Calculated properties

Q: What does rSCAN give for K2CdF6 [Fm-3m, #225] (remark: doubtful: it includes the strain energy of another functional's geometry)?
A: The heat of formation is -2.07 eV per atom.

As measured, V2N (P-31m) has a formation enthalpy of -264.5 kJ/mol, or -0.9138 eV/atom (298 K).
Q: What does BLYP give for hexagonal divanadium nitride (remark: doubtful: it includes the strain energy of another functional's geometry)?
A: The heat of formation is -0.89 eV per atom.

Q: What does B3LYP give for TeSe2 [C2, #5] ((010) in-plane biaxial strain of -2.25%)?
A: The calculated band gap is 1.56 eV.

Q: What does rev-vdW-DF2 give for Sn4Ge3Pb2Si [R3m, #160]?
A: The volume per atom is 32.8 Å³/atom.